Simulation summary

first intermediate of Si–N bond scission in Si(NH2)3-NHSi(CH3)3 (SiCN cluster model) by aqueous HF2⁻, 3 further explicit waters, etchant at 1 mol/L, associative path; at this point: adduct by ωB97M-V/SMD//B3LYP-D4 → Wiberg bond index of the Si–N bond to the leaving group 0.72, charge of the central Si in Knizia's intrinsic atomic orbital scheme 1.75 e, IAO partial charge of the leaving nitrogen atom -1.16 e, Wiberg bond index of the newly formed Si–F bond 0.47
HfZrO4 (hafnium zirconate) (space group Pc), pair made of a vacancy on the O sublattice and an interstitial H atom, polar orthorhombic phase, Hf and Zr in alternate (001) planes, charge -1, on the O site with 2 Hf at 2.13 to 2.25 Å and 2 Zr at 2.13 to 2.26 Å, atom: Hf with 1 H at 1.98 Å and 6 O at 2.06 to 2.23 Å, 2.0 Å from the defect by HSE06 ΔSCF on r2SCAN geometries (remark: such values missed their lab check, which had only other elements; the frozen core may make Hf's shifts 10 to 20% too large) → Hf 4f core-level binding energy shift from the defect-free crystal -0.68 eV
TiO2 in the anatase structure with 1 Ti vacancy accompanying 4 Ti-site Ta per 16 formula units, lowest-energy configuration found, zero stress by DFT-PBEsol (remark: the same calculation in r2SCAN+rVV10 missed its lab check; the rutile cell can't hold a distortion that may lower it; these methods wrongly put other TiO2 phases below rutile) → E_rel (rutile reference) -29.3 meV per formula unit
amorphous In-Ga oxide (In:Ga = 1:2), Ga atom (bonded to 5 O; 3.78 Å from the defect) at an O vacancy (charge +2; the missing O was bonded to 2 In and 1 Ga; nearest metals Ga at 2.1 Å, In at 2.4 Å, In at 2.7 Å, Ga at 3.0 Å and Ga at 3.4 Å) by LAK on r2SCAN geometries (remark: such values missed their lab check; a learned potential made the glass) → ⁷¹Ga quadrupole coupling C_Q (eQV_zz/h) 18.8 MHz
a 5-layer stack of WSe2 in AbA BcB CbC BcB AbA stacking, sites lettered from the bottom, anions in capitals by r2SCAN+rVV10 → a (fixed at the monolayer value) 3.303 Å
H/GaN(0001), with the reaction site excluded from the H coverage, reaction NH2* + H* → NH* + H2(g) (elimination from an adsorbed fragment; the group's H leaves with the other site's H) at two neighbouring top atoms (Ga-NH2 and Ga-H), θ_H = 0.75 ML, cell area 1.05 nm² by HSE06-D3(BJ)//r2SCAN+rVV10 (remark: not checked against measurements; the surface rearranged as it relaxed) → ΔE to the non-interacting products (reaction energy) 1.56 eV, ΔEr to the adsorbed product state, prior to desorption 1.33 eV, desorption energy of the volatile product 0.23 eV
the reaction WCl5* + Zn* → WCl4* + ZnCl* on W(110) by harmonic transition-state theory on RPBE//rev-vdW-DF2 (remark: only an estimate, as no saddle converged) → log10 k_fwd (s⁻¹ per site, unit coverages) at 200 °C 11.6, log10 k_fwd (s⁻¹ per site, unit coverages) at 300 °C 11.7, log10 k_fwd (s⁻¹ per site, unit coverages) at 400 °C 11.8, log10 of the reverse rate constant in s⁻¹ at 300 °C, per site at unit coverages 8.7
carbon-depositing step CH2C(C)CC* → CH2CCC* + C* on the (0001) face of ruthenium by rev-vdW-DF2 (remark: not checked against measurements) → energy of reaction with all species adsorbed separately -0.16 eV
methylated amorphous SiO2 (a model of SiOCH), with 2.8 Si-CH3 and 1.4 OH per nm², carrying the product of O-H* + WF6 → O-WF5* + HF, H2 adsorbed, 1.45 nm² cell by r2SCAN+rVV10 (remark: not checked against measurements; one patch of a glass that a learned potential made; the slab may have a lower form) → adsorption energy of the intact molecule, negative when bound -0.08 eV
baddeleyite (zirconium oxide), substitutional La impurity at the Zr site, charge +2, spin 3/2, about C1 symmetry, nucleus: O with 2 Zr at 2.06 to 2.24 Å, 1 O at 2.31 Å and 1 La at 2.37 Å, 6.0 Å from the atom with the most spin, mean of 2 alike by DD-PBE0 on HSE06 geometries (remark: a lower, rearranged state exists) → ¹⁷O hyperfine coupling (Axx + Ayy + Azz)/3 -18.5 MHz, b(¹⁷O) in A∥ = a + 2b -26.5 MHz, CQ(¹⁷O) -8.50 MHz, atomic spin population (Voronoi partitioning) 0.499 electrons
Si–Ge bond-breaking reaction in the etching of SiGe by aqueous HF2⁻ with NH4⁺, modeled by the SiH2(GeH3)-GeH3 cluster, extra explicit H2O: 3, etchant: 1 mol/L, preassociated, mechanism: associative by ωB97M-V/SMD//B3LYP-D4 (remark: this method missed its lab check) → Eel(reactant complex) − Eel(separated reactants) -24.0 kJ mol⁻¹, ΔE_elec of TS1 (Si–F formation, 2 H transfers) vs. separated reactants 18.7 kJ mol⁻¹, electronic energy of intermediate 1 (adduct) referenced to the infinitely separated reactants 6.1 kJ mol⁻¹, relative electronic energy of the second intermediate (bond cleaved, new group at the center, separated reactants set to zero) 35.3 kJ mol⁻¹, electronic energy of the third intermediate relative to the separated reactants (with the bond broken and a new group on the center) 21.7 kJ/mol, ΔEel(TS4, H transfer) vs. separated reactants 23.3 kJ mol⁻¹
indium zinc oxide (amorphous, 1 In per 3 Zn), In atom (bonded to 5 O; 2.78 Å from the defect) at an O vacancy holding two H (charge 0; as two H on metals; the missing O was bonded to 3 In and 1 Zn; nearest metals In at 2.1 Å, Zn at 2.1 Å, In at 2.2 Å, In at 2.6 Å and Zn at 2.9 Å) by HSE06 on r2SCAN geometries (remark: such values missed their lab check, which had only other elements; a learned potential made the glass) → ¹¹⁵In quadrupolar coupling constant C_Q 215 MHz